Computed values

compound & system & functional & remark & result \\
\hline
gaseous IrF2Cl2 & name: dichlorodifluoroiridium & binary-encounter-Bethe (BEB) theory on Hartree-Fock orbitals with an ωB97M-V threshold & not checked against measurements; its ionization threshold is unsure; Hartree-Fock's electronic state may differ from DFT's & peak total electron-impact ionisation cross-section 11.3 Å²; E(σ$_{max}$) for electron-impact ionization 90 eV \\
gaseous MoMeF2 & name: difluoro(methyl)molybdenum & binary-encounter-Bethe (BEB) theory on Hartree-Fock orbitals with an ωB97M-V threshold & not checked against measurements; Hartree-Fock's electronic state may differ from DFT's & peak total electron-impact ionisation cross-section 9.01 Å²; E(σ$_{max}$) for electron-impact ionization 92 eV \\
gaseous GaCl2(NMe3) & name: dichloro(trimethylamine)gallium & binary-encounter-Bethe (BEB) theory on Hartree-Fock orbitals with an ωB97M-V threshold & not checked against measurements & peak total electron-impact ionisation cross-section 19.0 Å²; E(σ$_{max}$) for electron-impact ionization 74 eV \\
gaseous LuBr & name: lutetium monobromide & binary-encounter-Bethe (BEB) theory on Hartree-Fock orbitals with an ωB97M-V threshold & not checked against measurements; Hartree-Fock's electronic state may differ from DFT's & peak total electron-impact ionisation cross-section 9.18 Å²; E(σ$_{max}$) for electron-impact ionization 56 eV \\
gaseous GeMe3(OPh) & name: trimethyl(phenoxy)germane & binary-encounter-Bethe (BEB) theory on Hartree-Fock orbitals with an ωB97M-V threshold & not checked against measurements & peak total electron-impact ionisation cross-section 25.4 Å²; E(σ$_{max}$) for electron-impact ionization 75 eV \\
gaseous Nb(SH)3 & name: tris(sulfanyl)niobium & binary-encounter-Bethe (BEB) theory on Hartree-Fock orbitals with an ωB97M-V threshold & not checked against measurements; Hartree-Fock's electronic state may differ from DFT's & peak total electron-impact ionisation cross-section 16.6 Å²; E(σ$_{max}$) for electron-impact ionization 62 eV \\
gaseous In(NCO)2 & name: bis(isocyanato)indium & binary-encounter-Bethe (BEB) theory on Hartree-Fock orbitals with an ωB97M-V threshold & not checked against measurements & peak total electron-impact ionisation cross-section 11.5 Å²; E(σ$_{max}$) for electron-impact ionization 93 eV \\
gaseous HfCl3(OMe) & name: trichloro(methoxo)hafnium & binary-encounter-Bethe (BEB) theory on Hartree-Fock orbitals with an ωB97M-V threshold & not checked against measurements; Hartree-Fock's electronic state may differ from DFT's & peak total electron-impact ionisation cross-section 16.4 Å²; E(σ$_{max}$) for electron-impact ionization 76 eV \\
gaseous InCl2 & name: indium dichloride & binary-encounter-Bethe (BEB) theory on Hartree-Fock orbitals with an ωB97M-V threshold & not checked against measurements & peak total electron-impact ionisation cross-section 10.1 Å²; E(σ$_{max}$) for electron-impact ionization 71 eV \\
gaseous ZrF2(OH) & name: difluoro(hydroxo)zirconium & binary-encounter-Bethe (BEB) theory on Hartree-Fock orbitals with an ωB97M-V threshold & not checked against measurements; Hartree-Fock's electronic state may differ from DFT's & peak total electron-impact ionisation cross-section 7.54 Å²; E(σ$_{max}$) for electron-impact ionization 100 eV \\
gaseous MoO2H & name: hydridodioxomolybdenum & binary-encounter-Bethe (BEB) theory on Hartree-Fock orbitals with an ωB97M-V threshold & not checked against measurements; Hartree-Fock's electronic state may differ from DFT's & peak total electron-impact ionisation cross-section 7.13 Å²; E(σ$_{max}$) for electron-impact ionization 90 eV \\
gaseous RhCl(CO)2 & name: dicarbonylchlororhodium & binary-encounter-Bethe (BEB) theory on Hartree-Fock orbitals with an ωB97M-V threshold & not checked against measurements; Hartree-Fock's electronic state may differ from DFT's & peak total electron-impact ionisation cross-section 12.9 Å²; E(σ$_{max}$) for electron-impact ionization 86 eV \\
gaseous GaH2(NEtMe) & name: (ethylmethylamido)dihydridogallium & binary-encounter-Bethe (BEB) theory on Hartree-Fock orbitals with an ωB97M-V threshold & not checked against measurements & peak total electron-impact ionisation cross-section 14.1 Å²; E(σ$_{max}$) for electron-impact ionization 75 eV \\
gaseous TeO2F2 & name: difluorodioxotellurium & binary-encounter-Bethe (BEB) theory on Hartree-Fock orbitals with an ωB97M-V threshold & not checked against measurements & peak total electron-impact ionisation cross-section 7.32 Å²; E(σ$_{max}$) for electron-impact ionization 107 eV \\
gaseous SbH2Br & name: bromodihydridoantimony & binary-encounter-Bethe (BEB) theory on Hartree-Fock orbitals with an ωB97M-V threshold & not checked against measurements & peak total electron-impact ionisation cross-section 9.53 Å²; E(σ$_{max}$) for electron-impact ionization 56 eV \\
gaseous MoO(NH2) & name: amidooxomolybdenum & binary-encounter-Bethe (BEB) theory on Hartree-Fock orbitals with an ωB97M-V threshold & not checked against measurements; Hartree-Fock's electronic state may differ from DFT's & peak total electron-impact ionisation cross-section 8.53 Å²; E(σ$_{max}$) for electron-impact ionization 80 eV \\
gaseous HfH(NMe2)3 & name: tris(dimethylamido)hydridohafnium & binary-encounter-Bethe (BEB) theory on Hartree-Fock orbitals with an ωB97M-V threshold & not checked against measurements; Hartree-Fock's electronic state may differ from DFT's & peak total electron-impact ionisation cross-section 27.6 Å²; E(σ$_{max}$) for electron-impact ionization 75 eV \\
gaseous ReOF5 & name: pentafluorooxorhenium & binary-encounter-Bethe (BEB) theory on Hartree-Fock orbitals with an ωB97M-V threshold & not checked against measurements; Hartree-Fock's electronic state may differ from DFT's & peak total electron-impact ionisation cross-section 8.99 Å²; E(σ$_{max}$) for electron-impact ionization 126 eV \\
gaseous GaMe(Me-amd) & name: (N,N'-dimethylacetamidinato)(methyl)gallium & binary-encounter-Bethe (BEB) theory on Hartree-Fock orbitals with an ωB97M-V threshold & not checked against measurements & peak total electron-impact ionisation cross-section 20.0 Å²; E(σ$_{max}$) for electron-impact ionization 76 eV \\
gaseous CI4 & name: tetraiodomethane & binary-encounter-Bethe (BEB) theory on Hartree-Fock orbitals with an ωB97M-V threshold & not checked against measurements & peak total electron-impact ionisation cross-section 22.7 Å²; E(σ$_{max}$) for electron-impact ionization 54 eV \\
gaseous Se(CF3)2 & name: bis(trifluoromethyl)selenium & binary-encounter-Bethe (BEB) theory on Hartree-Fock orbitals with an ωB97M-V threshold & not checked against measurements & peak total electron-impact ionisation cross-section 11.2 Å²; E(σ$_{max}$) for electron-impact ionization 110 eV \\
gaseous Mo(CO)4(PF3) & name: tetracarbonyl(trifluorophosphine)molybdenum & binary-encounter-Bethe (BEB) theory on Hartree-Fock orbitals with an ωB97M-V threshold & not checked against measurements; Hartree-Fock's electronic state may differ from DFT's & peak total electron-impact ionisation cross-section 19.9 Å²; E(σ$_{max}$) for electron-impact ionization 96 eV \\
gaseous SiF2(OH) & name: difluoro(hydroxo)silicon & binary-encounter-Bethe (BEB) theory on Hartree-Fock orbitals with an ωB97M-V threshold & not checked against measurements & peak total electron-impact ionisation cross-section 5.85 Å²; E(σ$_{max}$) for electron-impact ionization 104 eV \\
gaseous Ru(MeCp)2 & name: bis(methylcyclopentadienyl)ruthenium & binary-encounter-Bethe (BEB) theory on Hartree-Fock orbitals with an ωB97M-V threshold & not checked against measurements; Hartree-Fock's electronic state may differ from DFT's & peak total electron-impact ionisation cross-section 32.7 Å²; E(σ$_{max}$) for electron-impact ionization 74 eV \\
gaseous 2-C4F8 & name: (E)-octafluoro-2-butene & binary-encounter-Bethe (BEB) theory on Hartree-Fock orbitals with an ωB97M-V threshold & - & peak total electron-impact ionisation cross-section 12.4 Å² \\
gaseous CuCp(PH3) & name: (cyclopentadienyl)(phosphine)copper & binary-encounter-Bethe (BEB) theory on Hartree-Fock orbitals with an ωB97M-V threshold & not checked against measurements; Hartree-Fock's electronic state may differ from DFT's & peak total electron-impact ionisation cross-section 17.2 Å²; E(σ$_{max}$) for electron-impact ionization 84 eV \\
gaseous Zr(CF3)(OMe)3 & name: trimethoxo(trifluoromethyl)zirconium & binary-encounter-Bethe (BEB) theory on Hartree-Fock orbitals with an ωB97M-V threshold & not checked against measurements; Hartree-Fock's electronic state may differ from DFT's & peak total electron-impact ionisation cross-section 20.1 Å²; E(σ$_{max}$) for electron-impact ionization 96 eV \\
gaseous SbMe2(SMe) & name: (methanethiolato)dimethylantimony & binary-encounter-Bethe (BEB) theory on Hartree-Fock orbitals with an ωB97M-V threshold & not checked against measurements & peak total electron-impact ionisation cross-section 17.4 Å²; E(σ$_{max}$) for electron-impact ionization 64 eV \\
gaseous RuO(OH)2 & name: dihydroxooxoruthenium & binary-encounter-Bethe (BEB) theory on Hartree-Fock orbitals with an ωB97M-V threshold & not checked against measurements; Hartree-Fock's electronic state may differ from DFT's; a ground state's spin is unsure & peak total electron-impact ionisation cross-section 9.03 Å²; E(σ$_{max}$) for electron-impact ionization 97 eV \\
gaseous Mo(CO)2(NH3) & name: amminedicarbonylmolybdenum & binary-encounter-Bethe (BEB) theory on Hartree-Fock orbitals with an ωB97M-V threshold & not checked against measurements; Hartree-Fock's electronic state may differ from DFT's; a ground state's spin is unsure & peak total electron-impact ionisation cross-section 16.7 Å²; E(σ$_{max}$) for electron-impact ionization 74 eV \\
gaseous OsO2F2 & name: difluorodioxoosmium & binary-encounter-Bethe (BEB) theory on Hartree-Fock orbitals with an ωB97M-V threshold & not checked against measurements; Hartree-Fock's electronic state may differ from DFT's & peak total electron-impact ionisation cross-section 7.99 Å²; E(σ$_{max}$) for electron-impact ionization 112 eV \\
gaseous acnac & name: the neutral radical of the 4-methylamino-3-penten-2-onato ligand & binary-encounter-Bethe (BEB) theory on Hartree-Fock orbitals with an ωB97M-V threshold & - & peak total electron-impact ionisation cross-section 16.5 Å² \\